the cross-layer Cl_SeV_Se complex in suspended monolayer 2H-WSe2 was studied in HSE (remark: not checked against measurements), where its E^f[D^0] with Cl2 gas and solid Se as reservoirs equals 3.66 eV.
a V_W substitution paired with a neighbouring S vacancy in unsupported monolayer 2H-WS2 was studied in r²SCAN+rVV10 (remark: not checked against measurements), where its formation energy when neutral (from bcc V, bcc W and α-S) equals 2.93 eV.
Within r²SCAN+rVV10, Mo_S–V_S complex with both defects in the same S plane of free-standing monolayer 2H-MoS2 (remark: not checked against measurements) is found to have an E_f(q = 0) relative to bcc Mo and α-S of 7.70 eV, a neutral defect formation energy (Mo-rich) of 4.93 eV and a neutral defect formation energy (S-rich) of 10.48 eV.